Ba3O5Sn [I4/mcm] by r2SCAN shifted to the HSE06 gap -> refractive index at 589 nm (across c) 1.96, refractive index at 589 nm (along c) 1.97
K2O6PaPt [Fm-3m] by DFT (r2SCAN) -> interband ε2 (0.5 eV) 0.08, interband ε2 (0.75 eV) 0.15, interband ε2 (1 eV) 0.80, interband ε2 (1.25 eV) 0.67, interband ε2 (1.5 eV) 0.65, interband ε2 (2 eV) 0.19